{"formula": "Ru/o-Hf0.5Zr0.5O2/Ru stack in short circuit ((111)-oriented Pca2_1 film, (0001)-oriented metal)", "case": "cation-ordered monodomain film of 6 cation layers, hcp Ru strained to the film lattice, sharp interfaces, P relative to cubic fluorite, top interface with 1/2 excess F per terminal cation, P toward the top electrode", "xc": "TASK on r2SCAN+rVV10 geometries", "remark": "not checked against measurements", "through-thickness electric field in the film (positive along P, negative against it) [MV/cm]": 1.9}
{"formula": "W/o-Hf0.5Zr0.5O2/W stack in short circuit ((001)-oriented Pca2_1 film, (110)-oriented metal)", "case": "8 cation planes thick, ordered alloy, bcc W strained to fit the film, abrupt single-domain model, polarization counted from cubic fluorite, with 1/2 O removed and 1/2 F added for each outermost cation at its top interface, polarized toward the top interface", "xc": "RPBE on r2SCAN+rVV10 geometries", "remark": "not checked against measurements", "through-thickness electric field in the film (positive along P, negative against it) [MV/cm]": 0.6}
{"formula": "Mo/o-Hf0.5Zr0.5O2/Mo stack in short circuit ((001)-oriented Pca2_1 film, (110)-oriented metal)", "case": "6-cation-layer monodomain ordered-alloy film, abrupt interfaces, body-centered cubic molybdenum strained to match, cubic fluorite as the polarization reference", "xc": "LDA on r2SCAN+rVV10 geometries", "remark": "not checked against measurements; the film is so thin that its interfaces distort its middle", "through-thickness electric field in the film (positive along P, negative against it) [MV/cm]": -1.1}
{"formula": "short-circuited metal-ferroelectric-metal capacitor of P4mm BaTiO3(001) with RuO2-terminated SrRuO3(001) as the metal", "case": "17 cation planes with BaO outermost, ε_biaxial = -1%, SrRuO3 (Pm-3m perovskite) strained to the film's in-plane cell, sharp-interface monodomain model", "xc": "PBEsol on r2SCAN+rVV10 geometries", "remark": "not checked against measurements; sensitive to spin; a band edge is near the Fermi level in r2SCAN+rVV10, so carriers may spill into the film", "through-thickness electric field in the film (positive along P, negative against it) [MV/cm]": -2.7}
{"formula": "Pd/o-ZrO2/Pd stack in short circuit ((001)-oriented Pca2_1 film, (111)-oriented metal)", "case": "single-domain slab with 8 cation planes, fcc palladium strained to fit it, atomically abrupt interfaces, polarization measured from the cubic fluorite structure", "xc": "LDA on r2SCAN+rVV10 geometries", "remark": "not checked against measurements; the electrode is strained by up to 5.9%", "through-thickness electric field in the film (positive along P, negative against it) [MV/cm]": 1.7}
{"formula": "a shorted capacitor of wurtzite GaN (0001) between N-ended NbN(111) electrodes", "case": "8 cation planes thick, rock-salt NbN strained to fit the film, abrupt single-domain model", "xc": "LDA on r2SCAN+rVV10 geometries", "remark": "not checked against measurements", "through-thickness electric field in the film (positive along P, negative against it) [MV/cm]": -2.0}
{"formula": "tetragonal P4mm KNbO3(001) ferroelectric capacitor with Al(001) electrodes under short-circuit boundary conditions", "case": "16 cation planes thick, ending in NbO2 below and KO above, fcc Al strained to fit the film, abrupt single-domain model, polarized away from the top interface", "xc": "RPBE on r2SCAN+rVV10 geometries", "remark": "not checked against measurements; an electrode reconstructed; sensitive to the k-mesh; carriers spilled into the film in r2SCAN+rVV10, so barriers and fields reflect a pinned band edge, not the interface", "through-thickness electric field in the film (positive along P, negative against it) [MV/cm]": -1.3}
{"formula": "(0001)-oriented wurtzite ZnO between shorted (111)-oriented iridium electrodes", "case": "8 cation layers thick, fcc Ir strained to match the film, abrupt interfaces, single domain", "xc": "RPBE on r2SCAN+rVV10 geometries", "remark": "not checked against measurements; carriers spilled into the film in r2SCAN+rVV10, so barriers and fields reflect a pinned band edge, not the interface", "through-thickness electric field in the film (positive along P, negative against it) [MV/cm]": 4.7}
{"formula": "wurtzite-structured Al0.75Sc0.25N(0001) thin film with boron-terminated ZrB2(0001) top and bottom electrodes shorted together", "case": "8 cation layers thick, ordered alloy with zigzag minority-cation chains, AlB2-type ZrB2 strained to match the film, abrupt interfaces, single domain", "xc": "LDA on r2SCAN+rVV10 geometries", "remark": "not checked against measurements", "through-thickness electric field in the film (positive along P, negative against it) [MV/cm]": 6.1}
{"formula": "(001)-oriented polar orthorhombic HfO2 film (space group Pca2_1) between two short-circuited RuAl(110) electrodes", "case": "tFE = 8 cation layers, RuAl (CsCl type) strained to the FE, abrupt interfaces, single domain, P referenced to Fm-3m fluorite", "xc": "RPBE on r2SCAN+rVV10 geometries", "remark": "not checked against measurements", "through-thickness electric field in the film (positive along P, negative against it) [MV/cm]": 2.5}
{"formula": "a shorted capacitor of polar (Pca21) Hf0.5Zr0.5O2 (001) between Zr(0001) electrodes", "case": "8 cation planes thick, ordered alloy, hcp Zr strained to fit the film, abrupt single-domain model, polarization counted from cubic fluorite", "xc": "PBEsol on r2SCAN+rVV10 geometries", "remark": "not checked against measurements; the electrode is strained by up to 6.6%; an electrode reconstructed", "through-thickness electric field in the film (positive along P, negative against it) [MV/cm]": 2.5}
{"formula": "zero-bias junction of FE Hf0.5Zr0.5O2(001) (Pca2_1) with N-terminated VN(111) on both sides", "case": "8 cation monolayers, chemically ordered, rocksalt VN epitaxially strained to the ferroelectric, atomically sharp interfaces, monodomain, P referenced to the Fm-3m fluorite phase", "xc": "PBEsol on r2SCAN+rVV10 geometries", "remark": "not checked against measurements; an electrode reconstructed; sensitive to spin", "through-thickness electric field in the film (positive along P, negative against it) [MV/cm]": 5.5}
{"formula": "capacitor at V = 0 (film: wurtzite ZnO (0001), both electrodes: CoSi2 (111) with Si termination)", "case": "single-domain ferroelectric 8 cation planes thick, misfit taken up by straining fluorite-type CoSi2, abrupt interfaces", "xc": "LDA on r2SCAN+rVV10 geometries", "remark": "not checked against measurements; an electrode reconstructed; carriers spilled into the film in r2SCAN+rVV10, so barriers and fields reflect a pinned band edge, not the interface", "through-thickness electric field in the film (positive along P, negative against it) [MV/cm]": 4.5}
{"formula": "capacitor at V = 0 (film: wurtzite Al0.67Sc0.33N (0001), both electrodes: IrAl (001) with Al termination)", "case": "8 cation layers thick, ordered alloy with zigzag minority-cation chains, CsCl-type IrAl strained to match the film, abrupt interfaces, single domain", "xc": "RPBE on r2SCAN+rVV10 geometries", "remark": "not checked against measurements; the electrode is strained by up to 5.7%; a band edge may be pinned at the Fermi level", "through-thickness electric field in the film (positive along P, negative against it) [MV/cm]": 6.5}
{"formula": "a shorted capacitor of tetragonal (P42/nmc) HfO2 (100) between Ti-ended TiN(111) electrodes", "case": "8 cation planes thick, clamped to the polar phase's lattice, pseudocubic indices, fourfold axis in the plane along the polar phase's long axis, rock-salt TiN strained to fit the film, abrupt single-domain model", "xc": "PBEsol on r2SCAN+rVV10 geometries", "remark": "not checked against measurements", "magnitude of the out-of-plane electric field in the film [MV/cm]": 0.0}
{"formula": "capacitor at V = 0 (film: wurtzite Al0.67Sc0.33N (0001), both electrodes: TiN (111) with Ti termination)", "case": "8 cation planes thick, ordered alloy with zigzag chains of the rarer cation, rock-salt TiN strained to fit the film, abrupt single-domain model, with 2/3 N added for each outermost cation at its top interface, polarized away from the top interface", "xc": "r2SCAN+rVV10", "remark": "not checked against measurements; the electrode is strained by up to 5.6%; an electrode reconstructed", "through-thickness electric field in the film (positive along P, negative against it) [MV/cm]": -0.9}
{"formula": "capacitor at V = 0 (film: wurtzite AlN (0001), both electrodes: VN (111) with N termination)", "case": "MFM stack with abrupt interfaces, single-domain FE of 8 cation layers, rock-salt-phase VN strained to the FE lattice", "xc": "RPBE on r2SCAN+rVV10 geometries", "remark": "not checked against measurements; the electrode is strained by up to 5.6%; an electrode reconstructed", "through-thickness electric field in the film (positive along P, negative against it) [MV/cm]": 2.7}
{"formula": "FE Hf0.5Zr0.5O2(001) (Pca2_1) between (001)-oriented iridium plates with no voltage across them", "case": "8 cation planes in the ordered alloy film, lattice mismatch taken up by straining the fcc iridium, sharp-interface monodomain model, polarization relative to the cubic fluorite parent", "xc": "TASK on r2SCAN+rVV10 geometries", "remark": "not checked against measurements; the electrode is strained by up to 7.4%; an electrode reconstructed", "through-thickness electric field in the film (positive along P, negative against it) [MV/cm]": 3.1}
{"formula": "(0001)-oriented wurtzite AlN between shorted (111)-oriented platinum electrodes", "case": "8 cation layers thick, fcc Pt strained to match the film, abrupt interfaces, single domain", "xc": "PBEsol in Quantum ESPRESSO on r2SCAN+rVV10 geometries", "remark": "not checked against measurements; an electrode reconstructed", "through-thickness electric field in the film (positive along P, negative against it) [MV/cm]": -0.2}
{"formula": "short-circuited SrNbO3(001)/wurtzite Al0.67Sc0.33N(0001)/SrNbO3(001) capacitor with SrO-terminated electrodes", "case": "8 cation planes thick, ordered alloy with zigzag chains of the rarer cation, cubic perovskite SrNbO3 strained to fit the film, abrupt single-domain model", "xc": "LDA on r2SCAN+rVV10 geometries", "remark": "not checked against measurements; an electrode reconstructed; carriers spilled into the film in r2SCAN+rVV10, so barriers and fields reflect a pinned band edge, not the interface", "through-thickness electric field in the film (positive along P, negative against it) [MV/cm]": -12.4}
{"formula": "a shorted capacitor of tetragonal (P4mm) BaTiO3 (001) between Pt(001) electrodes", "case": "17 cation planes thick, ending in TiO2, at -2% biaxial strain, fcc Pt strained to fit the film, abrupt single-domain model", "xc": "TASK on r2SCAN+rVV10 geometries", "remark": "not checked against measurements; sensitive to the k-mesh; carriers spilled into the film in r2SCAN+rVV10, so barriers and fields reflect a pinned band edge, not the interface", "through-thickness electric field in the film (positive along P, negative against it) [MV/cm]": -2.8}
{"formula": "capacitor at V = 0 (film: wurtzite ZnO (0001), both electrodes: TaN (111) with Ta termination)", "case": "8 cation layers thick, rock-salt TaN strained to match the film, single domain", "xc": "LDA on r2SCAN+rVV10 geometries", "remark": "not checked against measurements; an interface reacted; sensitive to the k-mesh; carriers spilled into the film in r2SCAN+rVV10, so barriers and fields reflect a pinned band edge, not the interface", "through-thickness electric field in the film (positive along P, negative against it) [MV/cm]": 0.1}
{"formula": "tetragonal P4mm BaTiO3(001) ferroelectric capacitor with Cr(001) electrodes under short-circuit boundary conditions", "case": "tFE = 17 cation layers, TiO2-terminated, BCC Cr strained to the ferroelectric's lattice, sharp interfaces, single domain", "xc": "PBEsol on r2SCAN+rVV10 geometries", "remark": "not checked against measurements; sensitive to spin; carriers spilled into the film in r2SCAN+rVV10, so barriers and fields reflect a pinned band edge, not the interface", "through-thickness electric field in the film (positive along P, negative against it) [MV/cm]": -1.8}
{"formula": "tetragonal P4mm PbTiO3(001) ferroelectric capacitor with Pt(001) electrodes under short-circuit boundary conditions", "case": "25 cation planes thick, ending in PbO, fcc Pt strained to fit the film, abrupt single-domain model", "xc": "RPBE on r2SCAN+rVV10 geometries", "remark": "not checked against measurements", "through-thickness electric field in the film (positive along P, negative against it) [MV/cm]": -0.7}